Q: What does ωB97M-V//r2SCAN+rVV10 give for the reaction Hf(C2H5)2* + F* + C2H6(g) → Hf(C2H5)3* + HF(g) at a top Hf atom (originally bonded to 6 F) on (1̄11) HfF₄ surface (lateral cell area of 1.78 nm²) (remark: not checked against measurements)?
A: The ligand uptake energy (negative = exothermic) is 3.22 eV.

Q: What does RPBE//r2SCAN+rVV10 give for the reaction Al* + F* + CF3COOH(g) → Al(CF3COO)* + HF(g) at the added Al atom (originally bonded to 5 F) on α-AlF₃(011̄2) with one extra AlF₃ formula unit (lateral cell area of 1.92 nm²) (remark: not checked against measurements; a state may be metastable)?
A: The ligand uptake energy (negative = exothermic) is 0.32 eV.

Q: What does r2SCAN+rVV10 give for the reaction La(OH)2* + Cl* + H2O(g) → La(OH)3* + HCl(g) at a top La atom (originally bonded to 8 Cl) on (101̄0) LaCl₃ surface (lateral cell area of 1.96 nm²) (remark: not checked against measurements)?
A: The ligand uptake energy (negative = exothermic) is 0.60 eV.

Q: What does ωB97M-V//r2SCAN+rVV10 give for the reaction Ga* + F* + Hdmae(g) → Ga(dmae)* + HF(g) (dmae = 2-dimethylaminoethoxide) at a top Ga atom (originally bonded to 5 F) on 5-fold site on the GaF₃(011̄2) surface (lateral cell area of 2.01 nm²) (remark: not checked against measurements)?
A: The ligand uptake energy (negative = exothermic) is -1.58 eV.

Q: What does rev-vdW-DF2//r2SCAN+rVV10 give for the reaction Ni(hfac)* + F* + Hhfac(g) → Ni(hfac)2* + HF(g) at a top Ni atom (originally bonded to 5 F) on (110) NiF₂ surface (lateral cell area of 1.20 nm²) (remark: not checked against measurements; crowded by its periodic images)?
A: The ligand uptake energy (negative = exothermic) is 0.50 eV.

Task: estimate the rev-vdW-DF2//r2SCAN+rVV10 result for the reaction Hf(PMe3)* + PMe3(g) → Hf(PMe3)2* at a top Hf atom (originally bonded to 6 F; already out on the surface, 6.3 Å from its lattice site) on fluorinated m-HfO₂(1̄11), F areal density 18.3 × 10¹⁴ cm⁻² (rebuilt surface geometry, in-plane cell area 1.31 nm²) (remark: not checked against measurements; a state may be metastable; the surface has many rebuilt forms, and lower ones may exist; the surface is metastable, as it has a lower form).
Answer: ligand uptake energy (negative = exothermic) -1.24 eV

Q: What does r2SCAN+rVV10 give for the reaction Co(N2H4)* + N2H4(g) → Co(N2H4)2* at a top Co atom (originally bonded to 5 Cl) on (101̄4) CoCl₂ surface (lateral cell area of 1.49 nm²) (remark: not checked against measurements)?
A: The ligand uptake energy (negative = exothermic) is -1.68 eV.

Task: estimate the ωB97M-V//r2SCAN+rVV10 result for the reaction Zr(CH3CN)* + CH3CN(g) → Zr(CH3CN)2* at the added Zr atom (originally bonded to 6 F) on β-ZrF₄(100) decorated with a single ZrF₄ unit (lateral cell area of 1.54 nm²) (remark: not checked against measurements).
Answer: ligand uptake energy (negative = exothermic) -1.29 eV

Q: What does r2SCAN+rVV10 give for the reaction YBr2* + F* + SiBr4(g) → YBr3* + SiFBr3(g) at a top Y atom (originally bonded to 8 F) on (010) YF₃ surface (lateral cell area of 1.66 nm²) (remark: not checked against measurements)?
A: The ligand uptake energy (negative = exothermic) is -0.43 eV.

Task: estimate the r2SCAN+rVV10 result for the reaction Sn(NMe2)3* + F* + Ga(NMe2)3(g) → Sn(NMe2)4* + GaF(NMe2)2(g) at a top Sn atom (originally bonded to 6 F) on (001) SnF₄ surface (lateral cell area of 1.65 nm²) (remark: not checked against measurements; a state may be metastable).
Answer: ligand uptake energy (negative = exothermic) 0.08 eV

Task: estimate the r2SCAN+rVV10 result for the reaction Zn* + F* + Hhfac(g) → Zn(hfac)* + HF(g) at a top Zn atom (originally bonded to 5 F) on (101) ZnF₂ surface (lateral cell area of 1.32 nm²) (remark: not checked against measurements).
Answer: ligand uptake energy (negative = exothermic) -0.71 eV

Q: What does HSE06-D3(BJ)//r2SCAN+rVV10 give for the reaction YCl3* + DME(g) → YCl3(DME)* (DME = 1,2-dimethoxyethane) at a top Y atom (originally bonded to 5 O) on bare bixbyite Y2O3(111) (1.94 nm² cell) (remark: not checked against measurements; a state may be metastable)?
A: The ligand uptake energy (negative = exothermic) is -0.69 eV.

Task: estimate the HSE06-D3(BJ)//r2SCAN+rVV10 result for the reaction Ga* + en(g) → Ga(en)* (en = ethylenediamine) at a top Ga atom (originally bonded to 3 F and 2 O) on fluorinated β-Ga₂O₃(010) with 11.6 F/nm² (lateral cell area of 1.37 nm²) (remark: not checked against measurements; the surface is metastable, as it has a lower form).
Answer: ligand uptake energy (negative = exothermic) -3.22 eV

Q: What does r2SCAN+rVV10 give for the reaction Co* + F* + Hhfac(g) → Co(hfac)* + HF(g) at a top Co atom (originally bonded to 5 F) on (110) CoF₂ surface (lateral cell area of 1.25 nm²) (remark: not checked against measurements)?
A: The ligand uptake energy (negative = exothermic) is -0.91 eV.

Q: What does RPBE//r2SCAN+rVV10 give for the reaction Ni* + Cl* + HNMe2(g) → Ni(NMe2)* + HCl(g) at the added Ni atom (originally bonded to 4 Cl) on NiCl2(10-14) with one added NiCl2 unit (1.44 nm² cell) (remark: not checked against measurements; its electronic state is in doubt)?
A: The ligand uptake energy (negative = exothermic) is 0.66 eV.

Q: What does RPBE//r2SCAN+rVV10 give for the reaction Hf* + Cl* + Hacnac(g) → Hf(acnac)* + HCl(g) (acnac = 4-iminopent-2-en-2-olate) at a top Hf atom (originally bonded to 4 O and 3 Cl) on Cl-terminated m-HfO₂(1̄11) (9.2 Cl nm⁻²) (lateral cell area of 1.31 nm²) (remark: not checked against measurements; includes the strain of a crowded layer; may include a rearrangement of the surface)?
A: The ligand uptake energy (negative = exothermic) is -2.17 eV.

Task: estimate the rev-vdW-DF2//r2SCAN+rVV10 result for the reaction Cd(OCH3)* + F* + Si(CH3)3(OCH3)(g) → Cd(OCH3)2* + SiF(CH3)3(g) at a top Cd atom (originally bonded to 7 F) on (111) CdF₂ surface (lateral cell area of 1.50 nm²) (remark: not checked against measurements; a state may be metastable).
Answer: ligand uptake energy (negative = exothermic) -0.27 eV

Q: What does RPBE//r2SCAN+rVV10 give for the reaction Cu(OH)* + Cl* + H2O(g) → Cu(OH)2* + HCl(g) at a top Cu atom (originally bonded to 4 Cl) on CuCl2(001) (1.67 nm² cell) (remark: not checked against measurements; a lower magnetic state may exist; its electronic state is in doubt)?
A: The ligand uptake energy (negative = exothermic) is 0.39 eV.

Task: estimate the HSE06-D3(BJ)//r2SCAN+rVV10 result for the reaction MnH* + Cl* + H2(g) → MnH2* + HCl(g) at a top Mn atom (originally bonded to 5 Cl) on MnCl2(10-14) (1.58 nm² cell) (remark: not checked against measurements; a state may be metastable).
Answer: ligand uptake energy (negative = exothermic) 1.99 eV

Task: estimate the RPBE//r2SCAN+rVV10 result for the reaction Mg* + F* + H(Me2amd)(g) → Mg(Me2amd)* + HF(g) (Me2amd = N,N'-dimethylacetamidinate) at a top Mg atom (originally bonded to 5 F) on (110) MgF₂ surface (lateral cell area of 1.58 nm²) (remark: not checked against measurements).
Answer: ligand uptake energy (negative = exothermic) 1.29 eV

Q: What does HSE06-D3(BJ)//r2SCAN+rVV10 give for the reaction Zn* + Cl* + Htfac(g) → Zn(tfac)* + HCl(g) (tfac = trifluoroacetylacetonate) at a top Zn atom (originally bonded to 4 Cl) on δ-ZnCl2(100) (1.82 nm² cell) (remark: not checked against measurements)?
A: The ligand uptake energy (negative = exothermic) is 0.56 eV.

Task: estimate the ωB97M-V//r2SCAN+rVV10 result for the reaction Ag* + TMEDA(g) → Ag(TMEDA)* (TMEDA = tetramethylethylenediamine) at a top Ag atom (originally bonded to 4 Cl) on (100) AgCl surface (lateral cell area of 1.81 nm²) (remark: not checked against measurements; the whole slab distorted, so it may not be the real surface).
Answer: ligand uptake energy (negative = exothermic) -1.42 eV

Task: estimate the RPBE//r2SCAN+rVV10 result for the reaction Pd(OCH3)* + Cl* + CH3OH(g) → Pd(OCH3)2* + HCl(g) at a top Pd atom (originally bonded to 4 Cl) on α-PdCl₂(110) surface (lateral cell area of 1.55 nm²) (remark: not checked against measurements).
Answer: ligand uptake energy (negative = exothermic) 0.80 eV

Task: estimate the RPBE//r2SCAN+rVV10 result for the reaction CoCl2* + pyridine(g) → CoCl2(py)* (py = pyridine) at a top Co atom (originally bonded to 5 O) on clean CoO(100) (lateral cell area of 1.42 nm²) (remark: not checked against measurements).
Answer: ligand uptake energy (negative = exothermic) -0.03 eV